{"compound": "Mo(110), with half a layer of O in threefold hollows (2×1)", "system": "surface Mo atom (bonded to O and 10 Mo, and to Cl of the adsorbate; 1.1 Å below the adsorbate-free surface's top heavy atom) beside reacted AlMe2Cl (split into CH3AlCl (on Mo and O) and CH3 (on Mo)), coverage 0.89 per nm²", "method": "RPBE ΔSCF on r2SCAN+rVV10 geometries", "remark": "its lab check passed, but had no case like this; other products may be lower", "binding energy E_b of the molybdenum 3d5/2 level with respect to the Fermi energy after calibration to one experimental line [eV]": 227.87, "Mo 3d5/2 core-level shift with respect to the substrate line [eV]": -0.02}